Computed values

[DFT-LDA] trigonal TlPtAsO6 in P312, No. 149, (11-20) face, t_film = 7.6 Å (remark: doubtful: it includes the strain energy of another functional's geometry): surface energy per unit area = 1.7 J m⁻²
[HSE06 hybrid DFT] tetragonal ordered Sr0.5Ca2.5Zn2 in P4/mmm, No. 123: calculated band-gap energy = 0.0 eV
[HSE06 hybrid DFT] chalcopyrite CuAlSe2, Na at the Cu position (Na_Cu), substituted fraction x = 1/8: calculated largest E_g near the Fermi energy = 2.329 eV, calculated energy separation between the highest filled and lowest empty states = 2.329 eV; vs measured: undoped CuAlSe2 (I-42d): band gap 2.6 eV
[HSE06 hybrid DFT] tetragonal Ca2AgZn4Ge3 in P-4m2, No. 115, neutral Zn antisite on the Ca site (Zn_Ca), cell size N_atoms = 30: mean density of states in a window of roughly ±0.4 eV centred on E_F = 0.207 states/eV per atom
[BEEF-vdW] tetragonal CsF2 in I4/mmm, No. 139: mean density of states in a window of roughly ±0.4 eV centred on E_F = 0.830 states/eV per atom
[DFT-LDA] cubic SrPdSi in P213, No. 198, (001) face, t_film = 13.0 Å (remark: doubtful: it includes the strain energy of another functional's geometry): surface energy per unit area = 1.3 J m⁻²
[r2SCAN meta-GGA] hexagonal ZnTe in P6422, No. 181, Cr at the Zn position (Cr_Zn), substituted fraction x = 1/12: substitutional energy = 0.7 eV
[MS-PBEl] orthorhombic Ba2MgBi2 in Cmc21, No. 36, (100) face, t_film = 9.9 Å: ionisation energy = 3.3 eV
[HSE06 hybrid DFT] monoclinic TlGe3SbTe5 in Cm, No. 8, Bi at the Te position (Bi_Te) (site 3 of 5), substituted fraction x = 1/15 (remark: doubtful: it includes the strain energy of another functional's geometry): substitutional energy = 1.1 eV
[BEEF-vdW] monoclinic Ni4CuSn in C2/m, No. 12, (100) face, t_film = 11.5 Å (remark: doubtful: it includes the strain energy of another functional's geometry): surface energy per unit area = 2.0 J m⁻²
[DFT (PBEsol)] Cs2SrZn2Se4 in C2/m, (010) surface, 8.5 Å film: ionisation energy = 4.0 eV
[r2SCAN meta-GGA] WMo3 in Fm-3m: cell length a = 6.310 angstrom